Simulation summary

AgAuTe (Cmcm) | HSE06 | theoretical smallest direct band-gap energy E<sub>g</sub>,dir 0.80 eV
rhombohedral SnInRh<sub>3</sub>Se<sub>2</sub> (R-3m, No. 166) | r²SCAN | theoretical smallest direct band-gap energy E<sub>g</sub>,dir 0.44 eV
KNa(BH4)2 (P-4m2) | HSE06 | theoretical smallest direct band-gap energy E<sub>g</sub>,dir 7.62 eV
orthorhombic GaCsCl<sub>4</sub> (Pnma, No. 62) | HSE06 | theoretical smallest direct band-gap energy E<sub>g</sub>,dir 6.15 eV